Ti2Ru2AsP (space group No. 174) (at the lattice parameters of Hf2Ru2AsP) was studied in PBE, where its theoretical band gap equals 0.00 eV.